Q: What does BLYP give for AuCo3Ca2 (space group No. 166) (+2% biaxial strain in the (10-10) plane)?
A: The net magnetization is 0.6 Bohr magnetons per atom.